First-principles data

1. 4H-SiC, B atom occupying a C lattice site paired with a S atom occupying a C lattice site, 4H polytype, charge 0, spin 1/2, on the hexagonal site of C and the quasi-cubic site of C, about C1 symmetry, nucleus: Si with 4 C at 1.88 to 1.89 Å, 2.72 Å from the atom with the most spin: r2SCAN on HSE06 geometries (remark: probably depends on the cell's size) atomic spin population (Voronoi partitioning) 0.056 electrons
2. monoclinic HfO2 (P21/c), Y atom occupying a Hf lattice site paired with a H interstitial defect, charge +1, spin 1/2, about C1 symmetry, nucleus: Hf with 7 O at 2.06 to 2.19 Å, 2.17 Å from the atom with the most spin: PBEsol on HSE06 geometries atomic spin population (Voronoi partitioning) -0.011 electrons